Q: What does SevenNet-l3i5 (machine-learned potential) give for ordered CdS0.5Se0.5 in P63mc, No. 186 (on the lattice of Hg2SSe)?
A: The lowest q = 0 optical phonon frequency ν_opt (minus sign if imaginary) is 30.75 cm^-1.

Q: What does PET-MAD-S 1.6 (machine-learned potential) give for cubic MoBaO3 (at 5 GPa)?
A: The lowest q = 0 optical phonon frequency ν_opt (minus sign if imaginary) is 154.2 cm^-1.